First-principles data

Task: estimate the r2SCAN result for BiCSc3 (Cmcm, No. 63).
Answer: main component Vzz of the EFG tensor at C 0.41 ×10²¹ V/m², asymmetry parameter of the electric field gradient at C 0.55, main component Vzz of the EFG tensor at Bi 41.6 ×10²¹ V/m², asymmetry parameter of the electric field gradient at Bi 0.47, Bi quadrupolar coupling constant CQ (absolute value) 424 MHz and frequency of the uppermost Bi NQR line 69.5 MHz